rhodium interstitial in amorphous Nb$_2$O$_5$, charge state +2, E$_F$ at midgap, averaged over the lowest-energy site of each cell / HSE06 on r2SCAN geometries (remark: not checked against measurements; a learned potential made the glass) / solution energy relative to a free rhodium atom: -4.72 eV
IrSi (#62), Mg replacing Ir (Mg$_\text{Ir}$) / RPBE on r2SCAN geometries (remark: not checked against measurements) / defect formation energy of dissolved Mg, chemical potentials fixed by bulk Mg and bulk Ir: 0.66 eV
Al$_2$Au (#225), one B atom captured by the Al monovacancy, B coordinated by 7 Al and 1 Au, one Au displaced from its site onto the Al sublattice, vacancy formation energy included, B from B$_2$H$_6$ with H$_2$ as by-product, removed Al referenced to elemental Al / r2SCAN+rVV10 on rescaled r2SCAN geometries (remark: not checked against measurements) / energy of solution ΔE$_{sol}$ (ZPE not included): 2.48 eV / zero-point-corrected dissolution energy (zero-point term from r²SCAN): 2.11 eV
Ti2AlN (P6_3/mmc, no. 194), K atom occupying a Ti lattice site / PBEsol on r2SCAN geometries (remark: not checked against measurements) / defect formation energy of dissolved K, chemical potentials fixed by bulk K and bulk Ti: 6.03 eV
AlV$_2$C (#194), Ga replacing vanadium (Ga$_\text{V}$) / r2SCAN (remark: not checked against measurements) / defect formation energy of dissolved Ga, chemical potentials fixed by bulk Ga and bulk V: 2.91 eV
MoN (Pnma), interstitial Ge / r2SCAN (remark: not checked against measurements; the perfect host can distort, which makes this less sure; it pushes an atom of N off its site) / heat of solution of Ge from bulk germanium: 7.44 eV
interstitial Ni atom in organosilicate glass (SiCOH) with 25% CH$_2$ bridges, charge state -1, E$_F$ at midgap, averaged over the lowest-energy site of each cell / r2SCAN (remark: not checked against measurements; the glass is a bond-switching model) / heat of solution relative to bulk Ni: 4.06 eV / solution energy relative to a free nickel atom: -0.53 eV
Mo$_2$C (#60), Li replacing Mo (Li$_\text{Mo}$) / RPBE on r2SCAN geometries (remark: not checked against measurements) / defect formation energy of dissolved Li, chemical potentials fixed by bulk Li and bulk Mo: 0.70 eV
AlNi$_3$ (#221), interstitial N atom (N$_\text{i}$), most stable position, N coordination: 6 Ni, N source: N$_2$(g) / RPBE on rescaled r2SCAN geometries (remark: not checked against measurements; run without spin, though r2SCAN would give the crystal moments) / energy of solution ΔE$_{sol}$ (ZPE not included): 0.17 eV / zero-point-corrected dissolution energy (zero-point term from r²SCAN): 0.21 eV
Al$_3$Ru$_2$ (#139), Mg replacing Al (Mg$_\text{Al}$), most stable of the symmetry-inequivalent sites, chemical-potential limits from the pure elements or the onset of spontaneous vacancies, other compounds neglected / RPBE on r2SCAN geometries (remark: not checked against measurements) / defect formation energy of dissolved Mg, Ru-rich chemical potentials, bulk Mg reference: 0.21 eV / defect formation energy of dissolved Mg, Al-rich chemical potentials, bulk Mg reference: 1.33 eV
TaN (#187), Sn replacing N (Sn$_\text{N}$) / r2SCAN (remark: not checked against measurements; may not be converged with the cell's size) / defect formation energy of dissolved Sn, chemical potentials set by bulk Sn and N$_2$: 12.51 eV
MoSi$_2$ (#139), one P atom captured by the Si monovacancy, P coordination: 5 Mo + 9 Si, incl. E$_f$ of the Si vacancy, μ_P from P2(g), μ_Si from elemental Si / r2SCAN (remark: not checked against measurements; vacancy energies converge slowly with the cell's size in this crystal) / energy of solution ΔE$_{sol}$ (ZPE not included): -0.67 eV / heat of solution with zero-point correction: -0.64 eV
interstitial Mo atom in amorphous hydrogenated silicon nitride, a-SiN:H, containing 20 at.% H, defect charge 0, energetically preferred site of each cell, arithmetic mean over cells / HSE06 on r2SCAN geometries (remark: not checked against measurements; the glass is a bond-switching model; the glass settled further in some cells) / solution energy relative to a free molybdenum atom: -2.73 eV
Ta$_4$N$_3$ (#139), Mo replacing Ta (Mo$_\text{Ta}$), NaCl-type lattice with ordered vacancies, most favourable of the nonequivalent sites / optB86b-vdW on r2SCAN geometries (remark: not checked against measurements) / defect formation energy of dissolved Mo, chemical potentials fixed by bulk Mo and bulk Ta: 0.99 eV
TiC (Fm-3m), Pd on Ti's site / RPBE on r2SCAN geometries (remark: not checked against measurements) / defect formation energy of dissolved Pd, chemical potentials fixed by bulk Pd and bulk Ti: 4.87 eV
Ti$_5$Si$_3$ (#193), Cr replacing Si (Cr$_\text{Si}$) / r2SCAN (remark: not checked against measurements) / defect formation energy of dissolved Cr, chemical potentials fixed by bulk Cr and bulk Si: 3.24 eV